Calculations on B4O7Sr (C2) with r2SCAN meta-GGA yield a static dielectric constant ε_0 of 9.4.
With r2SCAN meta-GGA, we obtain for SrTa2O6 (P4/mmm) a static dielectric constant ε_0 of 99.6. Experiment gives SrTa2O6 (phase not stated) a static permittivity of 110.
Calculations on KN3 (R-3m) with r2SCAN meta-GGA yield a static dielectric constant ε_0 of 4.2. As measured, KN3 (I4/mcm) has a static permittivity of 6.9.
With r2SCAN meta-GGA, we obtain for ordered Rb0.5K1.5O (P-4m2) a static dielectric constant ε_0 of 8.6.
Calculations on tetragonal spinel MnO4V2 (I41/a) with PBEsol+U yield a static dielectric constant ε_0 of 13.4.
With r2SCAN meta-GGA, we obtain for BaPa2O6 (I4/mmm) a static dielectric constant ε_0 of 28.3.
With r2SCAN meta-GGA, we obtain for Na3O5PZn (Pna21) a static dielectric constant ε_0 of 5.9.
With r2SCAN+D4, we obtain for AsCl2F6Sb (Pmmn) a static dielectric constant ε_0 of 15.1.